With r²SCAN, we obtain for Ag2ScY2 (space group #127) a resistivity × MFP, worst axis of 24.7 ×10⁻¹⁶ Ω m² and a degree of transport spin polarisation of -7 %.
Calculations on Pt3NiLa2Sb4 (space group #115) with r²SCAN yield a resistivity × MFP, worst axis of 47.5 ×10⁻¹⁶ Ω m².
With r²SCAN, we obtain for Al5Rh4Fe (space group #123) a resistivity × MFP, worst axis of 30.7 ×10⁻¹⁶ Ω m².
With r²SCAN, we obtain for IrTi (space group #63) a resistivity × MFP, worst axis of 198 ×10⁻¹⁶ Ω m².